* dissociation of adsorbed C₂H₅ into CH₃CH* and H* on Al-terminated Al₃Ta(110): optB88-vdW//rev-vdW-DF2 (remark: the same calculation in rev-vdW-DF2 missed its lab check) activation barrier from the adsorbed reactant 1.68 eV
* CHCH₂CH₂C* dissociation to CCH₂CH₂C* + H* at the (211) surface of iridium: RPBE//rev-vdW-DF2 activation barrier from the adsorbed reactant 0.39 eV
* CH₂C(CH)CH₂(a) → CH₂C(C)CH₂(a) + H(a) on the Al-terminated (001) face of θ-CuAl₂: RPBE//rev-vdW-DF2 (remark: the surface itself rearranges) activation barrier from the adsorbed reactant 1.72 eV
* the reaction Sc(N(CH3)2)* → Sc(CH3NCH2)* + H* on Al/Sc-terminated Al3Sc(111): RPBE//rev-vdW-DF2 activation barrier from the adsorbed reactant 0.99 eV
* formation of TiHF* and an adsorbed nitrogen atom from TiHNF* on nitrogen/titanium-terminated TiN(100): RPBE//rev-vdW-DF2 activation barrier from the adsorbed reactant 3.07 eV
* the reaction CH2OH* → CHOH* + H* on Mo(110): optB88-vdW//rev-vdW-DF2 (remark: the same calculation in rev-vdW-DF2 missed its lab check) activation barrier from the adsorbed reactant 0.66 eV
* the reaction MoOCl* → MoCl* + O* on Si-terminated Mo5Si3(110): RPBE//rev-vdW-DF2 (remark: the saddle has no imaginary mode on a rigid slab; the top lies below the separated reactants or products) activation barrier from the adsorbed reactant -0.11 eV
* dissociation of cyclo[CH₂CH₂CH₂CHCHCH]* into chd* and H* on the Ru(101̄1) surface, chd: 1,3-cyclohexadiene: r²SCAN+rVV10//rev-vdW-DF2 (remark: the same calculation in rev-vdW-DF2 missed its lab check) activation barrier from the adsorbed reactant 0.04 eV
* dissociation of adsorbed AlH₂ into AlH* and H* on Al-terminated Al₃Ti(110): optB88-vdW//rev-vdW-DF2 (remark: the same calculation in rev-vdW-DF2 missed its lab check) activation barrier from the adsorbed reactant 0.35 eV
* CH₃CCH* dissociation to CH₃CC* + H* at the (0001) surface of cobalt: rev-vdW-DF2 (remark: this method missed its lab check) activation barrier from the adsorbed reactant 0.89 eV, energy of the transition state relative to the gas-phase reactant -1.92 eV
* SiClCH₃* dissociation to SiCH₃* + Cl* on Si-terminated PtSi(011) (cell axes ordered b < a < c): RPBE//rev-vdW-DF2 activation barrier from the adsorbed reactant 0.36 eV
* the reaction Zn(C2H5)(acac)* → Zn(C2H5)* + acac* on Cu(111), acac: acetylacetonate: optB88-vdW//rev-vdW-DF2 (remark: the same calculation in rev-vdW-DF2 missed its lab check; the top lies below the separated reactants or products) activation barrier from the adsorbed reactant 0.28 eV, energy of the transition state relative to the gas-phase reactant -1.09 eV
* the reaction Ni(iPr-dad)2* → Ni(CH3CH(CH3)NCHCHNC(CH3)CH3)(iPr-dad)* + H* on Al/Ni-terminated NiAl(110), iPr-dad: 1,4-diisopropyl-1,4-diazabutadiene: rev-vdW-DF2 (remark: this method missed its lab check) activation barrier from the adsorbed reactant 0.62 eV, energy of the transition state relative to the gas-phase reactant -0.55 eV
* dissociation of adsorbed SiH₂Br into SiH₂* and Br* on Si-terminated TaSi₂(101̄2): RPBE//rev-vdW-DF2 activation barrier from the adsorbed reactant 0.17 eV
* H loss from cyclic C(CHCH₃)CHCHCHCH* to cyclic C(CHCH₂)CHCHCHCH* and adsorbed H on Al-terminated RuAl(100): RPBE//rev-vdW-DF2 activation barrier from the adsorbed reactant 1.29 eV, energy of the transition state relative to the gas-phase reactant -0.12 eV
* the reaction SiCl2OCH(CH2N(CH3)2)(CH3)* → SiClOCH(CH2N(CH3)2)(CH3)* + Cl* on Si-terminated NiSi2(111): RPBE//rev-vdW-DF2 activation barrier from the adsorbed reactant 0.85 eV